DFT results

TlAlO2 in R32, rhombohedral; DD-r2SCANH with spin-orbit coupling; calculated band gap E_g 3.9 eV
ZrFe2Si2 in I4/mmm, tetragonal; r2SCAN meta-GGA; formation energy per atom -0.6 eV atom⁻¹